Computed values

1. the reaction AlH(CH3)2F* + RuF4* → Ru(CH3)F4* + AlH(CH3)F* on Al/Ru-terminated RuAl(110): r2SCAN+rVV10//rev-vdW-DF2 (remark: the same calculation in rev-vdW-DF2 missed its lab check; the energy of spin polarization is rev-vdW-DF2's; only an estimate, as no saddle converged; the slab's lower magnetic state isn't used) activation barrier from the separately adsorbed reactants 1.13 eV